DFT results

Q: What does r2SCAN0+SOC give for BiSb3O2Se4 (Cm) (remark: doubtful: it includes the strain energy of another functional's geometry)?
A: The energy of mixing from Bi2OSe2 and Sb2OSe2 in the Cmc21 structure is 4.119 meV/atom.